Computed values

compound  symmetry  theory  remark  result
SiSSe  P3m1, No. 156  PBEsol0  -  theoretical band gap 2.04 eV
Ni2Pd2GeSi3  Pm, No. 6  LAK  doubtful: it includes the strain energy of another functional's geometry  formation energy -0.25 eV/atom